First-principles data

At the r2SCAN+rVV10 level, the previously adsorbate-free (110) face of rutile-structure GeO2 loaded with 3.7 HBr per square nanometer (A = 1.07 nm² per surface cell) (remark: sensitive to the slab's thickness) shows a mean Bader charge (added H bonded to 1 O) of 0.62 e and a mean H-O bond length (added H bonded to 1 O) of 0.990 Å.
At the r2SCAN+rVV10 level, the (010) surface of β-Ga2O3, hydroxylated with 5.8 terminal and 5.8 bridging OH groups per nm², following adsorption of 2.9 HF per nm² (A = 1.37 nm² per surface cell) (remark: the starting surface has a lower form) shows a mean Bader charge (added H bonded to 1 O) of 0.64 e and a mean H-O bond length (added H bonded to 1 O) of 0.980 Å.